Computed values

[PBEsol] Pb3Se3SnTe (R3m, rhombohedral), biaxially strained by -3% in the (0001) plane, cell otherwise fixed: E_strained − E_unstrained = 19.37 meV per atom, half-trace of the in-plane stress tensor (compression negative) = -3.809 GPa
[PBEsol] K4HClBr2 (P2/m), +0.75% biaxial strain in the (001) plane: E_strained − E_unstrained = 0.260 meV per atom, half-trace of the in-plane stress tensor (compression negative) = 0.177 GPa
[LDA] cubic TiS2 (Fd-3m), -2.25% biaxial strain in the (110) plane, other dimensions held: E_strained − E_unstrained = 9.252 meV per atom, half-trace of the in-plane stress tensor (compression negative) = -3.718 GPa
[PBEsol+D4] C3Ca3Se (Cmmm, orthorhombic), ε_[010] = +1.5%, uniaxial: E_strained − E_unstrained = 2.273 meV per atom, uniaxial stress σ (positive in tension) = 2.376 GPa
[r2SCAN] SrNiF6 (R-3m), -4.5% biaxial strain in the (11-20) plane (remark: doubtful: two programs disagree under PBEsol): E_strained − E_unstrained = 24.69 meV per atom
[PET-OMat-S (machine-learned potential)] Th3P4-type trizirconium tetranitride, biaxially strained by -0.5% in the (110) plane: E_strained − E_unstrained = 0.704 meV per atom, half-trace of the in-plane stress tensor (compression negative) = -1.990 GPa
[PBEsol] F6NaRb2Tl (R-3, rhombohedral), biaxially strained by -2.25% in the (0001) plane, cell otherwise fixed: E_strained − E_unstrained = 5.130 meV per atom, half-trace of the in-plane stress tensor (compression negative) = -2.256 GPa
[CHGNet 0.3.0 (machine-learned potential)] HfO3Zn (R3c, rhombohedral), ε_[1-100] = +0.75%, uniaxial: E_strained − E_unstrained = 0.370 meV per atom, uniaxial stress σ (positive in tension) = 1.340 GPa
[PBEsol] ordered Sn0.25Ge0.125Si0.625 (P3m1, trigonal), biaxially strained by -0.8% in the (0001) plane: E_strained − E_unstrained = 1.603 meV per atom, half-trace of the in-plane stress tensor (compression negative) = -1.314 GPa
[r2SCAN+SOC] CrB-type GeY, under uniaxial strain of -3.6% in the [100] direction, other dimensions fixed (remark: doubtful): E_strained − E_unstrained = 15.56 meV per atom
[LDA] Hg4S3Se3Zn2 (P3m1, trigonal), biaxially strained by -2.25% in the (0001) plane, cell otherwise fixed: E_strained − E_unstrained = 11.31 meV per atom, half-trace of the in-plane stress tensor (compression negative) = -3.453 GPa
[rVV10] SeTe2 (P6_3mc, hexagonal), ε_[1-100] = +3%, uniaxial: E_strained − E_unstrained = 3.680 meV per atom, uniaxial stress σ (positive in tension) = 1.238 GPa
[PBEsol] As4GaIn4P (R3m, rhombohedral), biaxially strained by +4.5% in the (0001) plane, cell otherwise fixed: E_strained − E_unstrained = 42.65 meV per atom, half-trace of the in-plane stress tensor (compression negative) = 5.162 GPa
[rVV10] GST-124 (R3m, rhombohedral), strained +2.25% in shear between [1-100] and [0001]: E_strained − E_unstrained = 0.623 meV per atom, shear component of the stress tensor = 0.286 GPa
[CHGNet 0.3.0 (machine-learned potential)] Pb2MgSnTe4 (R3m), +2% biaxial strain in the (11-20) plane: E_strained − E_unstrained = -0.897 meV per atom, half-trace of the in-plane stress tensor (compression negative) = 0.051 GPa
[r2SCAN+SOC] TeO2 (C2), +3% biaxial strain in the (100) plane, other dimensions held: E_strained − E_unstrained = 6.890 meV per atom, half-trace of the in-plane stress tensor (compression negative) = 2.125 GPa